* ZrVSbO7 [Cc]: r²SCAN+rVV10 heat of formation -2.51 eV per atom
* MnFeSn [No. 62], (101) surface plane: r2SCAN work function 4.41 eV
* K₂FeTe₂ [No. 72]: r2SCAN mass density 3.68 g/cm³, E_coh per atom 3.04 eV per atom
* FeSi [C2/m], (31-1) surface: r2SCAN work function 4.47 eV
* Na₃Co(CO₃)₂Cl [No. 203]: r²SCAN+U maximum local moment m_max 2.65 μB, net magnetization 0.00 T, energy advantage of parallel spin alignment over the best alternative arrangement -3 meV per magnetic atom
* BiAlO₃ [No. 33], nonmagnetic calculation: r2SCAN calculated band gap 4.16 eV
* K₂NiC₂₅N(PF₆)F₄ [No. 1]: r²SCAN+rVV10 (remark: the magnetic order is undecided) maximum local moment m_max 1.64 μB
* CPN₃ [No. 62]: r²SCAN+rVV10 calculated band gap 3.79 eV
* Cr₂GeO₅ [No. 76]: r²SCAN+U mass density 5.09 g/cm³, energy relative to competing phases 42 meV per atom
* Cr₂MnP [No. 82], nonmagnetic calculation: r2SCAN heat of formation -0.12 eV per atom
* La₂Fe₃Sn₅ [No. 47]: r2SCAN heat of formation -0.40 eV per atom
* Ti₂MoFe₆ [No. 189]: r2SCAN net magnetization 1.41 Bohr magnetons per atom
* CaAl₂SiC₃ [No. 62]: HSE06 calculated smallest direct gap 2.11 eV
* AlHTe [No. 71]: r²SCAN+rVV10 V/N 29.3 Å³/atom
* Y₂BeAl₂O₇ [No. 113]: r2SCAN mass density 4.25 g/cm³, energy relative to competing phases 92 meV per atom, E_coh per atom 6.70 eV per atom
* ordered Ta₀.₅Nb₀.₅C [No. 194]: r2SCAN V/N 11.2 Å³/atom
* Mo₃Fe [No. 223], (211) surface plane: PBEsol specific surface energy 3.22 J m⁻²
* Ba₂Sb₂Te₅ [No. 20]: r2SCAN V/N 41.7 Å³/atom
* Ti3Ta3Mn6Ge5Si [Pm]: r²SCAN+DMFT at 600 K with a fixed double counting magnetic-ion PDOS normalized to the total DOS at the poorer DMFT gap edge (0 when the gap is absent or determined by a wide band) 0.00 %
* BiTaCl₈ [No. 15], (130) surface plane: r²SCAN+rVV10 (remark: perhaps lowered by a distortion) specific surface energy 0.07 J m⁻²
* Li₂CaNiO₃ [No. 160]: HSE06 calculated smallest direct gap 5.34 eV
* Cd₂Sc₂O₅ [No. 55]: r²SCAN+rVV10 calculated band gap 2.53 eV
* Co₃Si [No. 140], (001) surface plane: r2SCAN specific surface energy 2.33 J m⁻²
* Fe₂AlSi [No. 4]: r2SCAN heat of formation -0.24 eV per atom